Computed values

According to r2SCAN meta-GGA, substitutional Cu on the Al sublattice at the Σ3 (112)/[11̄0] STGB in L1_2 Al₃Sc (substituting for Al 2.8 Å from the boundary plane, one solute atom per 1.64 nm²) (remark: not checked against measurements) has a ΔE_seg from a substitutional site in bulk Al₃Sc (negative = attractive) of 0.03 eV.
According to r2SCAN meta-GGA, Sc_Al at the Al₃Sc(111)/α-quartz SiO₂(0001) coincidence interface with O-terminated SiO₂ (substituting on the most compressed Al site, one antisite atom per 0.87 nm², matched at 3:4 surface cells, rotated by 30°, SiO2 strained by 1.7% and 1.7%) (remark: not checked against measurements; an idealized interface, with no sites tried inside the SiO2; the partner has distorted; a lower structure may exist) has a ΔE_seg from a substitutional site in bulk Al₃Sc (negative = attractive) of -1.90 eV.